DFT results

Formula, Case, Functional, Remark, Result
the reaction N2H4* → NH2NH* + H* on Mo(111), -, optB88-vdW//rev-vdW-DF2, not checked against measurements, "surface reaction energy ΔE, each adsorbate in its own cell -1.17 eV"
bare Ru(0001), "reaction Al(iBu)3 → AlC4H9* + C4H9* + C4H9* (in which further bonds part too; Al(iBu)3 = triisobutylaluminium), 1.57 nm² cell", RPBE//r2SCAN+rVV10, not checked against measurements; other bonds change too, "energy of the adsorbed products relative to the separated reactants, with surface annealing -0.70 eV"
"amorphous SiO2 with 4.1 OH per nm², carrying the product of O-H* + Mo(PhEt)2 → O-Mo(PhEt)(PhEt·H)*", "reaction Mo(PhEt)(PhEt·H)* + H2 → MoH(PhEt)* + PhEt·H2, surface cell area 1.45 nm²", optB88-vdW//r2SCAN+rVV10, not checked against measurements; one patch of a glass that a learned potential made; the precursor's own reaction is doubtful; the slab has a lower form, "final-state energy with products adsorbed, relative to reactants at infinite separation 0.52 eV; overall reaction energy, separated reactants to separated products 1.88 eV; desorption energy E_des of the gas-phase product 1.36 eV"